Calculated properties

Calculations on the reaction AlBr2* + F* + SiBr4(g) → AlBr3* + SiFBr3(g) at a top Al atom (originally bonded to 5 F) on α-AlF$_3$(01-12) (CN = 5 site) (A = 1.92 nm² per surface cell) with r²SCAN+rVV10 (remark: not checked against measurements; a state may be metastable) yield a ligand-uptake reaction energy of 1.37 eV.
With PBEsol ΔSCF on r²SCAN geometries, we obtain for Ru in an interstitial position in alpha-Al$_2$O$_3$ (R-3c) (charge -2, atom: Ru with 4 O at 2.03 to 2.62 Å and 5 Al at 2.18 to 2.62 Å, part of the defect) (remark: such values missed their lab check, which had only other elements) a Ru 3d XPS chemical shift vs. Ru on the Al site (q = -1) of -3.25 eV.